Computed values

Compound; Symmetry; Case; Method; Density of states within about 0.4 eV of the Fermi energy [states/eV per atom]
Sc2Ge3Te6; #160; +2% biaxial strain in the (0001) plane; rVV10; 0.277